First-principles data

Calculations on Sr2Cr2OSe2F2 (space group #139) (at 12 GPa) with SCAN yield a mean density of states in a window of roughly ±0.2 eV centred on EF of 0.215 states/eV per atom, a spin polarization P close to the Fermi level of 72.51 % and a largest atomic spin magnetic moment of 3.625 μB.